Calculated properties

According to r²SCAN, La3CuSiS7 [P6_3, hexagonal] (remark: signs depend on the cell's orientation) has a r33 of 1.01 pm/V, a r51 of 0.21 pm/V, a r13 of 0.17 pm/V and a r41 of -0.16 pm/V.
At the r²SCAN level, sodalite-type Cd4Al6O12S (remark: signs depend on the cell's orientation) shows a r41 of 1.87 pm/V.
At the r2SCAN and r2SCAN+rVV10 level, Mo2Se3S [P3m1] (remark: signs depend on the cell's orientation) shows a r33 of 2.54 pm/V, a r22 of 0.09 pm/V, a r51 of 0.07 pm/V and a r13 of 0.05 pm/V.
According to r²SCAN, SrZnOSe [Cmc2_1, orthorhombic] (remark: signs depend on the cell's orientation) has a r33 of -1.46 pm/V, a r23 of -0.90 pm/V, a r51 of 0.70 pm/V, a r13 of 0.64 pm/V and a r42 of -0.59 pm/V.
According to r²SCAN, CuAu-ordered Ga0.5Al0.5As (remark: signs depend on the cell's orientation) has a r13 of 1.69 pm/V and a r51 of 1.64 pm/V.
According to r²SCAN, ordered Mg0.4Zn0.6Se0.2S0.8 [I-4m2, tetragonal] (remark: signs depend on the cell's orientation) has a r13 of 1.16 pm/V and a r51 of 0.95 pm/V.
According to r²SCAN, Li2CaHfF8 [I-4, tetragonal] (remark: signs depend on the cell's orientation) has a r51 of 0.78 pm/V, a r13 of 0.32 pm/V, a r63 of 0.24 pm/V and a r41 of -0.16 pm/V.
According to r²SCAN, Li2VO2(PO4) [Pna21] (remark: signs depend on the cell's orientation) has a r42 of 2.37 pm/V, a r23 of 2.09 pm/V, a r13 of -1.78 pm/V, a r51 of -1.71 pm/V and a r33 of 0.96 pm/V.
According to r²SCAN, matteuccite (NaHSO4·H2O) (remark: signs depend on the cell's orientation) has a r11 of 0.91 pm/V, a r51 of 0.80 pm/V, a r42 of 0.52 pm/V and a r13 of -0.27 pm/V.
At the r²SCAN level, LaY15O24 [C2, monoclinic] (remark: signs depend on the cell's orientation) shows a r32 of 0.18 pm/V, a r61 of -0.17 pm/V, a r22 of 0.16 pm/V, a r43 of 0.09 pm/V, a r12 of -0.07 pm/V and a r63 of -0.05 pm/V.
According to r²SCAN, NaBaIrH6 [F-43m] (remark: signs depend on the cell's orientation) has a r41 of 3.52 pm/V.
At the r2SCAN and r2SCAN+rVV10 level, NbOBr3 (niobium oxytribromide) [P-42_1m, tetragonal] (remark: signs depend on the cell's orientation) shows a r63 of -0.72 pm/V and a r41 of -0.48 pm/V.
According to r²SCAN, LaBiAl2O6 [Imm2] (remark: signs depend on the cell's orientation) has a r51 of 34.0 pm/V, a r33 of 12.8 pm/V, a r13 of 9.66 pm/V, a r42 of 5.08 pm/V and a r23 of 2.20 pm/V.
At the r²SCAN level, IrNb3(PO4)6 [R3, rhombohedral] (remark: signs depend on the cell's orientation) shows a r33 of 10.4 pm/V, a r22 of -5.71 pm/V, a r51 of -4.38 pm/V, a r13 of -3.57 pm/V, a r11 of 0.78 pm/V and a r41 of 0.64 pm/V.
At the r²SCAN level, ordered Mg0.5Zn0.5S [Cm, monoclinic] (remark: signs depend on the cell's orientation) shows a r62 of 0.45 pm/V, a r13 of -0.41 pm/V, a r51 of -0.34 pm/V and a r33 of -0.28 pm/V.
At the r2SCAN and r2SCAN+rVV10 level, P-copper(I) tetrathiomolybdate (remark: signs depend on the cell's orientation) shows a r41 of -1.24 pm/V and a r63 of -0.58 pm/V.
At the r²SCAN level, Sr6Ta2O11 [P1] (remark: signs depend on the cell's orientation) shows a r13 of 0.21 pm/V, a r52 of 0.21 pm/V, a r12 of -0.16 pm/V, a r41 of -0.13 pm/V, a r43 of 0.12 pm/V and a r51 of 0.08 pm/V.
At the r²SCAN level, Sn3W(PO4)6 [R3, rhombohedral] (remark: signs depend on the cell's orientation) shows a r33 of 1.40 pm/V, a r13 of -1.24 pm/V, a r22 of -1.14 pm/V, a r11 of 0.78 pm/V, a r51 of -0.28 pm/V and a r41 of -0.08 pm/V.
At the r²SCAN level, ScIn2AlO6 [R3, rhombohedral] (remark: signs depend on the cell's orientation) shows a r33 of -3.62 pm/V, a r13 of -1.85 pm/V, a r11 of 1.26 pm/V, a r51 of 0.06 pm/V, a r41 of -0.03 pm/V and a r22 of 0.02 pm/V.
At the r²SCAN level, Na2LiBe2F7 [P-421m] (remark: signs depend on the cell's orientation) shows a r41 of 0.21 pm/V and a r63 of -0.07 pm/V.
At the r²SCAN level, GaPSeS3 [P1] (remark: signs depend on the cell's orientation) shows a r42 of -1.55 pm/V, a r11 of 1.03 pm/V, a r32 of 0.71 pm/V, a r22 of 0.67 pm/V, a r43 of 0.65 pm/V and a r53 of 0.44 pm/V.
According to r²SCAN, ordered Ba0.5Ca0.5TiO3 [Amm2, orthorhombic] (remark: signs depend on the cell's orientation) has a r42 of -16.6 pm/V, a r51 of -16.5 pm/V, a r23 of -6.78 pm/V, a r13 of -6.58 pm/V and a r33 of -2.88 pm/V.
According to r²SCAN, ordered Mg0.5Cd0.5S [Cm, monoclinic] (remark: signs depend on the cell's orientation) has a r11 of 2.00 pm/V, a r42 of -1.64 pm/V, a r23 of -1.59 pm/V, a r31 of -0.93 pm/V, a r53 of -0.93 pm/V and a r62 of -0.85 pm/V.
According to r²SCAN, BaZn2Ti2O7 [Imm2] (remark: signs depend on the cell's orientation) has a r51 of 13.0 pm/V, a r42 of 7.03 pm/V, a r23 of 4.38 pm/V, a r13 of 4.06 pm/V and a r33 of -0.97 pm/V.
At the r²SCAN level, ordered In0.5Al0.5N [Pna2_1, orthorhombic] (remark: signs depend on the cell's orientation) shows a r33 of 1.52 pm/V, a r13 of -1.04 pm/V, a r51 of -0.68 pm/V, a r23 of -0.55 pm/V and a r42 of -0.20 pm/V.
According to r²SCAN, BeCdGe2As4 [I-4] (remark: signs depend on the cell's orientation) has a r41 of 2.99 pm/V, a r63 of 2.89 pm/V, a r51 of 0.78 pm/V and a r13 of 0.73 pm/V.
According to r2SCAN and r2SCAN+rVV10, Ag2HgSiSe3S [Cm] (remark: signs depend on the cell's orientation) has a r33 of 1.30 pm/V, a r62 of -0.94 pm/V, a r42 of -0.75 pm/V and a r21 of -0.11 pm/V.
According to r2SCAN and r2SCAN+rVV10, ordered Mg0.5Cd0.5SnP2 [I-4, tetragonal] (remark: signs depend on the cell's orientation) has a r63 of -3.25 pm/V, a r41 of -3.19 pm/V, a r13 of -0.06 pm/V and a r51 of -0.04 pm/V.
At the r2SCAN and r2SCAN+rVV10 level, ordered Mg0.5Cd0.5Te0.25Se0.75 [C2, monoclinic] (remark: signs depend on the cell's orientation) shows a r61 of -2.24 pm/V, a r43 of 2.11 pm/V, a r32 of 2.09 pm/V, a r12 of -2.09 pm/V, a r41 of 1.63 pm/V and a r52 of 1.37 pm/V.
At the r²SCAN level, Ti3O3N2 [Cm, monoclinic] (remark: signs depend on the cell's orientation) shows a r42 of 1.65 pm/V, a r13 of 1.15 pm/V, a r31 of -1.12 pm/V and a r51 of 0.78 pm/V.
According to r²SCAN, Sr6Bi2O11 [P1] (remark: signs depend on the cell's orientation) has a r53 of 0.48 pm/V, a r11 of -0.34 pm/V, a r23 of -0.33 pm/V, a r21 of 0.25 pm/V, a r13 of 0.24 pm/V and a r42 of 0.21 pm/V.
According to r²SCAN, LaGaOSe2 [Pca2_1, orthorhombic] (remark: signs depend on the cell's orientation) has a r33 of 1.57 pm/V, a r42 of -0.68 pm/V, a r51 of -0.63 pm/V, a r13 of -0.56 pm/V and a r23 of -0.41 pm/V.